{"compound": "AgNa₂PuSb₂", "space_group": "Pmc2₁, no. 26", "method": "r2SCAN+rVV10", "sizes of spin moments (with spin-orbit coupling, Pu) [μB]": 4.80}
{"compound": "Co₄Hf₃P₄", "space_group": "Immm, no. 71", "method": "r2SCAN meta-GGA", "sizes of spin moments (with spin-orbit coupling, Co) [μB]": 0.42}
{"compound": "AuCrPd₄", "space_group": "C2/m, no. 12", "method": "r2SCAN meta-GGA", "sizes of spin moments (with spin-orbit coupling, Cr) [μB]": 3.43}
{"compound": "NbSi₂TaY₂", "space_group": "P4̄m2, no. 115", "method": "r2SCAN meta-GGA", "sizes of spin moments (with spin-orbit coupling, Y) [μB]": 0.21, "net spin moment (with spin-orbit coupling) [μB per formula unit]": 1.26}